Calculated properties

Within r2SCAN meta-GGA, neutral antisite Zr on the Ru sublattice (next to 4 Hf and 4 Zr) in ordered Hf0.75Zr0.25Ru (Pmmm) (supercell size: 32 atoms, reference: pure elements) is found to have a formation energy of 3.1 eV.
Within r2SCAN+D3(BJ)-ATM, a neutral Mg-on-Zn antisite (site 1 of 2) in Mg3Zn4O7 (C2/m) (42-atom cell, from the pure elements) is found to have a formation energy of -3.0 eV.
A neutral W vacancy (site 2 of 3) in ordered W0.75Mo0.25S0.25Se1.75 (Pm) (supercell size: 24 atoms, reference: pure elements) was studied in DFT-LDA (remark: doubtful: it includes the strain energy of another functional's geometry), where its formation energy equals 4.9 eV.
Within PET-OMAD-S (machine-learned potential), a neutral Zn vacancy (14-fold site) in Rh2AgZn3 (Cmmm) (supercell size: 24 atoms, reference: pure elements) is found to have a formation energy of 2.4 eV.
Within r2SCAN meta-GGA, a neutral Te vacancy (site 2 of 2) in ordered CdS0.2Te0.8 (I-4m2) (supercell size: 30 atoms, reference: pure elements) is found to have a formation energy of 2.9 eV.
Within r2SCAN meta-GGA, a neutral O interstitial in BaSrCoWO6 (F-43m) (supercell size: 40 atoms, reference: pure elements) (remark: not the ground state; doubtful: the cells may be in different spin or electronic states, so their differences needn't come from the stated change) is found to have a formation energy of 0.6 eV.
A neutral La vacancy in CsLaTe2 (R-3m) (supercell size: 28 atoms, reference: pure elements) was studied in TM (remark: doubtful: it includes the strain energy of another functional's geometry), where its formation energy equals 7.6 eV.
A neutral Sr vacancy in SrAlSi2 (P-3m1) (supercell size: 32 atoms, reference: pure elements) was studied in r2SCAN meta-GGA, where its formation energy equals 3.2 eV.
A neutral Sr-on-Ti antisite in Sr4ScTi3O12 (Im-3m) (40-atom cell, from the pure elements) was studied in PET-OMAD-S (machine-learned potential), where its formation energy equals 11.0 eV.
Within HSE06 hybrid DFT, a neutral Ag-on-Al antisite (site 1 of 2) in TiAgAl2 (I-4m2) (36-atom cell, from the pure elements) (remark: doubtful: it includes the strain energy of another functional's geometry) is found to have a formation energy of 1.1 eV.
Within SevenNet-0 (machine-learned potential), a neutral C interstitial defect in Y3PtGa3Sn2 (P31m) (supercell size: 27 atoms, reference: pure elements) is found to have a formation energy of 1.4 eV.
A neutral Nb vacancy in NbWS4 (P1) (supercell size: 36 atoms, reference: pure elements) was studied in HSE06+D3(BJ) (remark: doubtful: it includes the strain energy of another functional's geometry), where its formation energy equals 8.1 eV.
Within SG4, neutral antisite Ti on the Al sublattice in TiNb5Al2C4 (P-3m1) (supercell size: 48 atoms, reference: pure elements) (remark: doubtful: it includes the strain energy of another functional's geometry) is found to have a formation energy of 1.0 eV.
Within r2SCAN-L, a neutral Sn vacancy (next to 1 C) in Sn3Si3CGe5 (Cm) (supercell size: 36 atoms, reference: pure elements) (remark: doubtful: it includes the strain energy of another functional's geometry) is found to have a formation energy of 2.2 eV.
Neutral antisite Si on the Co sublattice (next to 2 Hf and 6 Si) in Hf3Co2Ni2Si5 (Pmm2) (supercell size: 24 atoms, reference: pure elements) was studied in r2SCAN+rVV10 (remark: doubtful: it includes the strain energy of another functional's geometry), where its formation energy equals 0.4 eV.
Within SevenNet-0 (machine-learned potential), a neutral Ge vacancy (site 2 of 2) in SnSi3C2Ge2 (P3m1) (32-atom cell, from the pure elements) is found to have a formation energy of 0.4 eV.
Within WC, neutral antisite Al on the Zn sublattice in Zn3Al2S5Se (R3) (supercell size: 33 atoms, reference: pure elements) (remark: doubtful: it includes the strain energy of another functional's geometry) is found to have a formation energy of 1.1 eV.
Within HSE06 hybrid DFT, a neutral C vacancy in Co2HfCSi (Cmcm) (supercell size: 30 atoms, reference: pure elements) (remark: doubtful: it includes the strain energy of another functional's geometry) is found to have a formation energy of 0.4 eV.
Neutral antisite Y on the Pt sublattice (next to 8 Pt and 4 Y) in YCrPt6 (P4/mmm) (supercell size: 32 atoms, reference: pure elements) was studied in r2SCAN meta-GGA, where its formation energy equals 0.4 eV.
Neutral antisite As on the P sublattice (site 1 of 2) in ordered GaP0.25As0.75 (Cm) (supercell size: 32 atoms, reference: pure elements) was studied in PET-OMat-S (machine-learned potential), where its formation energy equals 0.1 eV.
Within mBEEF, neutral antisite Y on the La sublattice (site 3 of 3) in La7YCo3 (P3) (supercell size: 33 atoms, reference: pure elements) (remark: doubtful: it includes the strain energy of another functional's geometry) is found to have a formation energy of 0.0 eV.
A neutral O interstitial in Rb2FeSe2O6 (R-3m) (44-atom cell, from the pure elements) was studied in DFT (PBEsol), where its formation energy equals -0.9 eV.
A neutral La vacancy in LaScO3 (P-6m2) (supercell size: 45 atoms, reference: pure elements) was studied in HSE06 hybrid DFT (remark: doubtful: it includes the strain energy of another functional's geometry), where its formation energy equals 10.8 eV.
Within r2SCAN meta-GGA, a neutral S vacancy in BaHSI (P6_3mc) (supercell size: 32 atoms, reference: pure elements) is found to have a formation energy of 2.4 eV.
A neutral Al-on-As antisite (site 2 of 6) in InGaAl4As6 (P3m1) (48-atom cell, from the pure elements) was studied in HSE06 hybrid DFT (remark: doubtful: it includes the strain energy of another functional's geometry), where its formation energy equals 4.0 eV.
Within optB88-vdW, a neutral H interstitial defect in ordered In0.25Ga0.75As0.25Sb0.75 (R3m) (supercell size: 32 atoms, reference: pure elements) (remark: doubtful: it includes the strain energy of another functional's geometry) is found to have a formation energy of 1.3 eV.
A neutral Ba vacancy (9-fold site) in Ba2As (Pnma) (24-atom supercell, As-rich conditions) was studied in r2SCAN+SOC (remark: doubtful: it includes the strain energy of another functional's geometry), where its formation energy equals -1.0 eV.
Within BEEF-vdW, a neutral Si vacancy (next to 3 C) in Si4C3Ge (Pmc21) (32-atom cell, from the pure elements) is found to have a formation energy of 3.3 eV.
A neutral H interstitial defect in Sr2FeTaO6 (Fm-3m) (supercell size: 30 atoms, reference: pure elements) was studied in r2SCAN meta-GGA (remark: not the ground state), where its formation energy equals 3.3 eV.
A neutral Ti-on-Fe antisite in TiFe3C (Pm-3m) (35-atom cell, from the pure elements) was studied in MACE-MPA-0 (machine-learned potential), where its formation energy equals 0.2 eV.
A neutral As vacancy (site 1 of 3) in La2AgCu3As4 (P-4m2) (supercell size: 30 atoms, reference: pure elements) was studied in r2SCAN meta-GGA, where its formation energy equals 0.6 eV.
Neutral antisite Na on the Ag sublattice in NaAgF4 (I4/mcm) (supercell size: 24 atoms, reference: pure elements) was studied in r2SCAN meta-GGA (remark: doubtful: the cell, or its vacuum, may be too small for this result), where its formation energy equals 0.7 eV.